At the r2SCAN level, H at the (3 -4 0)/(2 -11 10) Σ75 asymmetric GB (52.2°) of fcc Cu (lowest arrangement found, 2.09 solute atoms per nm²) (remark: not checked against measurements; the solute changed the boundary's structure; may depend on the cell's size) shows a segregation energy from its most stable site in bulk Cu, mean per solute atom (negative if bound) of -0.37 eV.